ruthenium monoaluminide [Pm-3m], Ta randomly substituted for Al, 24% of Al sites, equivalent to 11.8 per 100 total lattice sites by DFT (PBEsol) => typical Ta–Ta nearest-neighbor distance 3.12 Å, typical nearest-neighbor distance from Ta to Al 2.97 Å, typical nearest-neighbor distance from Ta to Ru 2.58 Å, typical Al–Al nearest-neighbor distance 2.97 Å, typical nearest-neighbor distance from Al to Ru 2.58 Å, typical Ru–Ru nearest-neighbor distance 2.97 Å